Computed values

Crystal & Space group & Functional & Result \\
\hline
Y$_7$Zn$_2$Te$_2$ & Imm2 & DFT-r2SCAN & states at Fermi level with spin-orbit coupling 0.68 per eV per atom \\
AgPtO$_3$ & R-3 & DFT-r2SCAN & states at Fermi level with spin-orbit coupling 0.44 per eV per atom \\
Ti6NiPt5 & C2/m & DFT-r2SCAN & states at Fermi level with spin-orbit coupling 0.63 per eV per atom; cohesive energy with spin-orbit coupling 5.72 eV/atom \\
Cs5RbAu2O & I4mm & DFT-r2SCAN & states at Fermi level with spin-orbit coupling 0.76 per eV per atom \\